crystal & system & method & remark & result \\
\hline
gas-phase reaction Si(NMe2)3(StBu) → Si(NMe2)3(SH) + Me2C=CH2 & - & r²SCAN-D4//PBE0-D3(BJ) & not checked against measurements & activation enthalpy at 298 K (one step) 189.2 kJ/mol \\
gas-phase reaction ZnH(NMe2) → ZnH2 + MeN=CH2 & - & ωB97M(2)//PBE0-D3(BJ) & not checked against measurements & activation enthalpy at 298 K (one step) 176.3 kJ/mol \\
InCl$_3$ + HI → InCl$_2$I + HCl (gas-phase protonolysis) & - & ωB97M-V//ωB97X-D3(BJ) & this method missed its lab check on activation energies & activation enthalpy at 298 K (from separated reactants, singlet path) -11.3 kJ/mol \\
the gas-phase abstraction Ru(PhEt)(chd) + CH3 → Ru(cyclo[CH2CHCHCHCHCH])(PhEt) + CH4 & PhEt: ethylbenzene, chd: 1,3-cyclohexadiene & PW6B95-D3(BJ)//ωB97X-D3(BJ) & the same calculation in ωB97M-V missed its lab check on activation energies & activation enthalpy at 298 K (from separated reactants, doublet path) 19.2 kJ/mol \\